Computed values

r2SCAN meta-GGA run on BaPd5Sb4 (P4/n), (130) face (remark: perhaps lowered by a distortion) finished: γ_surf = 0.6 J/m^2